Computed values

[r²SCAN on HSE06 geometries] zinc blende GaAs [F-43m], N–H complex (N_As–H_i), charge 0, spin 1/2, about C3v symmetry, nucleus: As with 4 Ga at 2.45 Å, 6.08 Å from the atom with the most spin, mean of 3 alike: arsenic-75 quadrupolar coupling constant CQ = -3.58 MHz, N↑ − N↓ in the atom's Voronoi cell = 0.020 electrons